Mn3Be3C in Fd-3m, (311) surface / r²SCAN / surface formation energy: 2.43 J/m^2
Bi1 Fr3 K1 Pt2 Sb3 in Pmn21, no. 31, (021) face / r2SCAN+rVV10 (remark: may be polar) / surface formation energy: 0.33 J/m^2
Ag2 O3 Te1 in P21/c, no. 14, (110) face / r²SCAN / surface formation energy: 0.31 J/m^2
Nd1 S2 in P21/c, no. 14, (11-2) face / r2SCAN+rVV10 / surface formation energy: 1.03 J/m^2